DFT results

crystal & case & theory & remark & shortest W–O bond length [Å] & longest W–O bond length [Å] & minimum W–W bond length [Å] & length of the longest tungsten–tungsten bond [Å] & tungsten–chlorine bond distance to the adsorbate [Å] \\
\hline
0.5 ML O(3-fold hollow)/W(110)-(2×1) & surface W atom (bonded to 2 O and 10 W, and to Cl of the adsorbate; 1.1 Å below the adsorbate-free surface's top heavy atom; one of 2 alike) beside the adsorbed product of the step HfCl4 → HfCl3* + Cl*, 0.88 nm⁻² coverage & r2SCAN+rVV10 & the product may have lower forms & 2.03 & 2.09 & 2.63 & 3.21 & 2.97 \\